First-principles data

Au on InAs(001); r²SCAN; energy per unit interface area 0.463 J/m2
PdSi/AlGaSb$_2$(110) interface; r²SCAN; energy per unit interface area 0.411 J/m2
W/GaSb(001) interface; r²SCAN; energy per unit interface area 1.77 J/m2
TaSi$_2$/CdS(000$\bar{1}$) interface; r²SCAN; energy per unit interface area 1.59 J/m2
ZrSi$_2$/Si(110) interface, with Se segregated at the interface; r²SCAN; energy per unit interface area 0.908 J/m2
Hf3Si2 on AlSb(001); r²SCAN; energy per unit interface area 0.824 J/m2
TiSi/Ge(110) interface; r²SCAN; energy per unit interface area 1.13 J/m2
PdGe/Si(001) interface; r²SCAN; energy per unit interface area 0.534 J/m2